First-principles data

At the MACE-MPA-0 (machine-learned potential) level, Hg3 S2 Se1 [Immm, No. 71] (on the lattice of Cd3S2Se) shows a min. optical phonon freq. at Γ (imag. as negative) of 34.33 cm⁻¹.
At the HSE06 hybrid DFT level, Al1 Co3 W2 [Cmmm, No. 65] (-2.4% biaxial strain in the (001) plane) shows a min. optical phonon freq. at Γ (imag. as negative) of 26.11 cm⁻¹.
According to mBEEF, Cd3 S4 Sn1 [I4̄2m, No. 121] has a formation enthalpy of -0.58 eV atom⁻¹.
According to GW (G0W0@PBEsol), ordered AgNa₀.₅Li₀.₅ZnSe₂ [C222, No. 21] has a calculated energy band gap of 1.93 eV.
At the DFT (PBEsol) level, half-Heusler MgAuSn (remark: without LO-TO splitting) shows a highest optical phonon frequency at Γ of 212 cm⁻¹.
At the DFT-LDA level, Cl1 Cu1 O2 Sr2 [R3̄m, No. 166] (remark: doubtful) shows an effective mass of electrons of 0.64 m_e.
At the SevenNet-0 (machine-learned potential) level, Au1 Pd2 V1 [P4/mmm, No. 123] (-0.75% uniaxial strain along [100]) shows a min. optical phonon freq. at Γ (imag. as negative) of 71.36 cm⁻¹.
According to Stillinger-Weber (force field), Zn2TeSe [Cm] (+2.4% biaxial strain in the (001) plane) has a volume of 33.6 Å³ per atom.
At the r2SCAN meta-GGA level, Ga1 Ge1 Ir1 [F4̄3m, No. 216] (on the lattice of CoGaGe) shows a calculated energy band gap of 0.00 eV.
At the r2SCAN meta-GGA level, Hg2 Mg1 Te6 Zn3 [P3m1, No. 156] (-2.4% uniaxial strain along [0001]) (remark: without LO-TO splitting) shows a highest optical phonon frequency at Γ of 280 cm⁻¹.
According to r2SCAN meta-GGA, ScAg2Ga [P4/mmm] (on the lattice of ScPd2Ga) has a basal-plane resistivity scaling figure of merit (ρ0λ) of 10.92 10⁻¹⁶ Ω m² and a ρ × λ parallel to the c axis of 16.75 10⁻¹⁶ Ω m².
At the DFT (PBEsol) level, As1 Ca4 O1 Sb1 [I4mm, No. 107] shows a formation enthalpy of -1.72 eV atom⁻¹.
According to DFT (PBEsol), Bi2 O8 S1 Sb4 [P1̄, No. 2] has a formation enthalpy of -1.17 eV atom⁻¹.
At the HSE06 hybrid DFT level, Hf2 Pb1 [I4/mcm, No. 140] shows a formation enthalpy of -0.07 eV atom⁻¹.
According to HSE12, TiNbAl4 [Amm2] has a calculated energy band gap of 0.00 eV.
According to MACE-MPA-0 (machine-learned potential), Ga1 La1 S1 Se1 [Pm, No. 6] has a G_VRH of 28.08 GPa, an E_VRH of 71.24 GPa, a polycrystalline Poisson's ratio ν (Hill average) of 0.269, a longitudinal acoustic velocity (polycrystalline average) of 4.023 km/s, a S-wave velocity of the polycrystalline material of 2.263 km/s and a θD^el of 259.1 K.
According to r2SCAN meta-GGA, ordered Sn₀.₂₅Si₀.₇₅ [P6̄m2, No. 187] has a density of 3.595 g/cm^3, a nearest-neighbor distance averaged over all atoms of 2.420 Å, a unit-cell edge length a of 4.024 Å, a c-axis length of 13.37 Å and an average distance from the Sn site to its 4 nearest neighbors of 2.548 Å.
According to HISS+SOC, Au1 Bi3 Co1 [P2₁/m, No. 11] (-1% biaxial strain in the (001) plane) has a calculated energy band gap of 0.00 eV.
At the AM05 level, Mn1 O3 Sr2 [Immm, No. 71] shows a density of states within about 0.2 eV of the Fermi energy of 0.179 states/eV per atom, a spin polarisation in the vicinity of the Fermi level of -29.09 % and a maximum local spin moment of 3.239 Bohr magnetons.
According to HSE06 hybrid DFT, zinc-blende aluminium phosphide [F4̄3m, No. 216] (+3.6% uniaxial strain along [111]) has a calculated energy band gap of 2.22 eV. As measured, unstrained AlP (F-43m) has a band gap of 2.45 eV (300 K).
According to HSE06 hybrid DFT, As1 K1 O5 Zr1 [C2/c, No. 15] has a calculated energy band gap of 4.97 eV.
At the r2SCAN-L level, rock-salt CaO [Fm-3m] (+5.4% shear strain between [110] and [001]) shows a calculated smallest direct gap of 4.131 eV. Measurements on unstrained CaO (NaCl structure, Fm-3m) find a smallest direct gap of 6.88 eV (2 K, at X).
At the DFT (PBEsol) level, Mn1 N1 Ni2 Pt1 [P4/mmm, No. 123] shows a magnetic moment of 0.00 μB per atom.
According to AM05, Ag1 Bi1 Pb1 [C2/m, No. 12] (remark: doubtful: the cells may differ in a second way, such as a distortion that only some of them made, so their differences needn't come from the stated change) has a density of states within about 0.2 eV of the Fermi energy of 0.313 states/eV per atom.